Simulation summary

- single Mo-for-Ni substitution 4.2 Å under the mixed Al–Ni termination of NiAl(110): r2SCAN+rVV10 on rescaled rev-vdW-DF2 geometries (remark: the same calculation in rev-vdW-DF2 missed its lab check on pure metals) substitution energy of Mo for Ni relative to solid Mo and ferromagnetic bulk Ni 1.84 eV
- N in place of one Si atom 2.6 Å below the Si-terminated MnP-type RhSi(011) surface, axes b < a < c, N relaxes off the site: BEEF-vdW on rescaled rev-vdW-DF2 geometries (remark: the same calculation in rev-vdW-DF2 missed its lab check on pure metals; a whole plane shifted sideways, so it may depend on the slab's size) ΔE for host + NH3(g) → host with N in place of one Si + 3/2 H2(g) + Si(s) 4.69 eV, energy of segregation from the corresponding site 4.2 Å deep to this site (negative if favorable) 0.15 eV
- single P_Al defect in the first atomic layer of RhAl(110) (Al/Rh termination): RPBE on rescaled rev-vdW-DF2 geometries (remark: the same calculation in rev-vdW-DF2 missed its lab check on pure metals) ΔE for host + PH3(g) → host with P in place of one Al + 3/2 H2(g) + Al(s) 0.77 eV, energy of segregation from the corresponding site 4.3 Å deep to this site (negative if favorable) -1.48 eV
- single Pt-for-Al substitution 4.4 Å under the mixed Al–Ir termination of IrAl(110): BEEF-vdW on rescaled rev-vdW-DF2 geometries (remark: the same calculation in rev-vdW-DF2 missed its lab check on pure metals) E_sub (Pt replacing Al, solid Pt and Al as references) 3.39 eV